First-principles data

r2SCAN predicts that Au₆Ba₃Cd₂Mg₃Zn (C2, monoclinic) has a density of states within about 0.4 eV of the Fermi energy of 0.459 states/eV per atom and an alloy formation enthalpy from the C2 parent compounds BaMgAu₂Zn and BaMgAu₂Cd of 7.277 meV atom⁻¹. r2SCAN predicts that the neutral point defect Rh_Zn in Ga₂MgRh₄Zn (P4/mmm, tetragonal) (32-atom cell) has an average outward movement of the atoms coordinating the defect site of 0.018 Å and a maximum change in position of a host atom of 0.025 Å. r2SCAN gives the (110) surface of V2RhPt3 (Pmm2) (6.6 Å film) a density of states within about 0.2 eV of the Fermi energy of 0.971 states/eV per atom. LDA predicts that the point defect La_Y (4-fold site) in Si₂Y₃ (P4/mbm, tetragonal) (1 in 18) (remark: doubtful: it includes the strain energy of another functional's geometry) has a substitutional energy of 0.75 eV. PBEsol predicts that the neutral point defect V_Ag in AgAu₂Y₃ (P4/mmm, tetragonal) (24-atom cell, from the pure elements) has a formation energy E_f of 1.42 eV. vdW-DF2 predicts that the AgLaOSe (100) surface (P4/nmm, tetragonal) (6.1 Å film) has an EA of 3.66 eV. HISS predicts that a (11-20) film of LaTaSi3 (about 9 Å thick (on the ordered crystal's own axes)) has an electron work function of 4.39 eV. PBEsol gives a neutral Sr vacancy in Ba3Sr (Cmcm) (32-atom cell) a density of states within about 0.4 eV of the Fermi energy of 1.496 states/eV per atom. sX-LDA gives BiCuSnTe₃ (P2₁/m, monoclinic) a calculated E_gap of 0.00 eV. EAM (force field) gives FePt2Au (R-3m) a B0 of 211 GPa. SOGGA predicts that the point defect Ag_In in NaCl-type indium(II) telluride (1 in 16) has a density of states within about 0.4 eV of the Fermi energy of 0.379 states/eV per atom. LDA predicts that the Ag₂Se₄Tl₂U (010) surface (C2/m, monoclinic) (4.2 Å film) has a net magnetization of 0.22 Bohr magnetons per atom.